When tetrakis(dimethylamido)hafnium adsorbed on a full inhibitor layer of 1-hexene (bound by BuCHCH2 → C6H11* + ½ H2; 4.4 per nm²) on Ru(0001) (clean surface) (supercell area 1.57 nm², p_gas = 10 Pa) is calculated with transition-state theory on optB88-vdW//r2SCAN+rVV10 (remark: not checked against measurements; with estimated vibrations), the log10 θ_mol,eq (fractional, non-reactive) at 250 °C is -6.9.
When bis(cyclopentadienyl)ruthenium adsorbed on bare noncrystalline HfO₂ (supercell area 1.19 nm², p_gas = 10 Pa) is calculated with transition-state theory on r2SCAN+rVV10 (remark: one patch of a glass that a learned potential made), the log10 θ_mol,eq (fractional, non-reactive) at 250 °C is -2.0.
We ran transition-state theory on optB88-vdW//r2SCAN+rVV10 on tricarbonyl(cycloheptatriene)molybdenum adsorbed on a full inhibitor layer of ethanol (bound by EtOH → C2H5O* + ½ H2; 6.7 per nm²), less one molecule per cell, on W(110) (clean surface) (supercell area 1.48 nm², p_gas = 10 Pa) (remark: not checked against measurements; it binds more strongly between the inhibitors; rates may be too high at low temperature; the reference layer relaxed to a lower form; with estimated vibrations) and found that its log10 θ_mol,eq (fractional, non-reactive) at 250 °C is -9.9.
When tricarbonyl(trimethylenemethane)ruthenium adsorbed on a full inhibitor layer of octylphosphonic acid (bound by OctPO3H2 → PC8H18O3* + ½ H2; 5.0 per nm²), less one molecule per cell, on bare TiN(100) (1.78 nm² cell, gas at 10 Pa) is calculated with transition-state theory on r2SCAN+rVV10 (remark: not checked against measurements; its electronic state is in doubt; with estimated vibrations), the log10 θ_mol,eq (fractional, non-reactive) at 250 °C is -9.2.
We ran transition-state theory on ωB97M-V//r2SCAN+rVV10 on HfCl4 adsorbed on dehydrated surface of amorphous SiO₂ bearing strained, exposed Si centers and 1.4 free OH groups per square nanometer (supercell area 1.45 nm², p_gas = 10 Pa) (remark: not checked against measurements; one patch of a glass that a learned potential made; the slab has a lower form) and found that its log10 θ_mol,eq (fractional, non-reactive) at 250 °C is -1.6.
We ran transition-state theory on r2SCAN+rVV10 on dicarbonyl(cyclopentadienyl)cobalt adsorbed on a full inhibitor layer of acetic acid (bound by AcOH → C2H3O2* + ½ H2; 6.7 per nm²), less one molecule per cell, on Cu(111) (clean surface) (supercell area 1.48 nm², p_gas = 10 Pa) (remark: not checked against measurements; with estimated vibrations) and found that its log10 θ_mol,eq (fractional, non-reactive) at 250 °C is -7.4.